DFT results

crystal; system; method; remark; result
bare (0001)-oriented cobalt surface; "surface Co atom (bonded to 9 Co, and to C and Al of the adsorbate; 0.1 Å above the adsorbate-free surface's top heavy atom) beside intact adsorbed AlEt3, adsorption density 1.19 nm⁻²"; PBEsol ΔSCF on r2SCAN+rVV10 geometries; "its lab check passed, but had no case like this; partly dissociated, with a bond stretched by over 18%; at best metastable, as a reacted form is lower; about the mean of a spin-split line"; Co 2p3/2 relative binding energy (substrate line set to zero) -0.02 eV
Mo(110)-(2×1) with 0.5 ML of O in threefold hollow sites; "Co atom (in C12H10Co2O6; bonded to 6 C and Co) of reacted dicobalt hexacarbonyl tert-butylacetylene (rearranged), adsorption density 0.55 nm⁻²"; r2SCAN ΔSCF on r2SCAN+rVV10 geometries; "not checked against measurements; other products may be lower; less sure for a transition metal in a compound"; "core-level Co 2p3/2 binding-energy shift (relative to Co bonded to 5 C and Co in gaseous CCTBA, after adding the adsorbate-free surface's work function) -1.26 eV; initial-state part of the Co 2p3/2 shift (relative to Co bonded to 5 C and Co in gaseous CCTBA, after adding the adsorbate-free surface's work function) 0.68 eV; final-state (screening) part of the Co 2p3/2 shift (relative to Co bonded to 5 C and Co in gaseous CCTBA, after adding the adsorbate-free surface's work function) -1.94 eV"
clean (100)-oriented MgO surface; Co atom (bonded to 7 C) of intact adsorbed CoCp(CO)2, adsorption density 0.71 nm⁻²; HSE06 ΔSCF on r2SCAN+rVV10 geometries; "not checked against measurements; less sure, as electrons probably drifted into a level that the hole pulls down; less sure for a transition metal in a compound"; ΔBE Co 2p3/2 (ref. Co bonded to 7 C in gaseous CpCo(CO)2) -0.28 eV
bare GaN(10-10); Co atom (bonded to 7 C, and to Ga of the surface) of intact adsorbed CoCp(CO)2, coverage 1.01 per nm²; r2SCAN ΔSCF on r2SCAN+rVV10 geometries; "not checked against measurements; less sure for a transition metal in a compound"; "ΔBE Co 2p3/2 (ref. Co bonded to 7 C in gaseous CpCo(CO)2) -0.94 eV; initial-state part of the Co 2p3/2 shift (relative to Co bonded to 7 C in gaseous CoCp(CO)2) 0.85 eV; final-state (screening) part of the Co 2p3/2 shift (relative to Co bonded to 7 C in gaseous CoCp(CO)2) -1.79 eV"
bare (111)-oriented nickel surface; "Co atom (in C6H5CoO; bonded to 6 C, and to 2 Ni of the surface) of the adsorbed product of the step CoCp(CO)2 → Co(C5H5)(CO)* + CO*, adsorption density 1.20 nm⁻²"; RPBE ΔSCF on r2SCAN+rVV10 geometries; "not checked against measurements; the product may have lower forms; about the mean of a spin-split line; less sure for a transition metal in a compound"; core-level Co 2p3/2 binding-energy shift (relative to Co bonded to 7 C in gaseous CoCp(CO)2, after adding the adsorbate-free surface's work function) -2.83 eV
Si(100)-(2×1) with two H atoms per dimer, one at each end; "Co atom (in C2HCoO2; bonded to H and 2 C, and to 3 Si of the surface) of the adsorbed product of the step Si-H* + CoCp(CO)2 → Si-Co(CO)2* + CpH, adsorption density 0.85 nm⁻²"; PBEsol ΔSCF on r2SCAN+rVV10 geometries; "not checked against measurements; the product may have lower forms; less sure for a transition metal in a compound"; ΔBE Co 2p3/2 (ref. Co bonded to 7 C in gaseous CpCo(CO)2) -2.29 eV
α-cristobalite SiO₂(101) with 4.9 Q³ silanols/nm²; "Co atom (in C8H17CoN2; bonded to 2 N, and to 2 O of the surface) of the adsorbed product of the step O-H* + Co(iPr-amd)2 → O-Co(iPr-amd)* + HiPr-amd (iPr-amd = N,N'-diisopropylacetamidinato), adsorption density 0.61 nm⁻²"; r2SCAN ΔSCF on r2SCAN+rVV10 geometries; "not checked against measurements; the product may have lower forms; less sure, as electrons probably drifted into a level that the hole pulls down; about the mean of a spin-split line; functionals disagree widely; less sure for a transition metal in a compound"; "ΔBE Co 2p3/2 (ref. Co bonded to 7 C in gaseous CpCo(CO)2) -0.40 eV; final-state (screening) part of the Co 2p3/2 shift (relative to Co bonded to 7 C in gaseous CoCp(CO)2) -0.41 eV"
adsorbate-free (111) surface of CoSi₂ with Si/Co/Si as its top three atomic layers; "surface Co atom (bonded to H and 7 Si, and to B of the adsorbate; 0.4 Å below the adsorbate-free surface's top heavy atom) beside intact adsorbed BH3, adsorption density 0.91 nm⁻²"; PBEsol ΔSCF on r2SCAN+rVV10 geometries; its lab check passed, but had no case like this; Co 2p3/2 relative binding energy (substrate line set to zero) -0.07 eV
bare (111)-oriented iridium surface; "Co atom (in C10H9Co2O4; bonded to 3 C and Co, and to 2 Ir of the surface; one of 2 alike) of reacted dicobalt hexacarbonyl tert-butylacetylene (split into C10H9Co2O4 (on Ir), 2 × CO (on Ir) and H (on Ir)), adsorption density 0.63 nm⁻²"; RPBE ΔSCF on r2SCAN+rVV10 geometries; "not checked against measurements; other products may be lower; less sure for a transition metal in a compound"; core-level Co 2p3/2 binding-energy shift (relative to Co bonded to 5 C and Co in gaseous CCTBA, after adding the adsorbate-free surface's work function) -2.67 eV
bare Cu(110); "Co atom (in C6H5CoO; bonded to 6 C, and to 4 Cu of the surface) of the adsorbed product of the step CoCp(CO)2 → Co(C5H5)(CO)* + CO*, coverage 0.93 per nm²"; r2SCAN ΔSCF on r2SCAN+rVV10 geometries; "not checked against measurements; the product may have lower forms; less sure for a transition metal in a compound"; "core-level Co 2p3/2 binding-energy shift (relative to Co bonded to 7 C in gaseous CoCp(CO)2, after adding the adsorbate-free surface's work function) -3.60 eV; initial-state part of the Co 2p3/2 shift (relative to Co bonded to 7 C in gaseous CoCp(CO)2, after adding the adsorbate-free surface's work function) -0.34 eV; final-state (screening) part of the Co 2p3/2 shift (relative to Co bonded to 7 C in gaseous CoCp(CO)2, after adding the adsorbate-free surface's work function) -3.26 eV"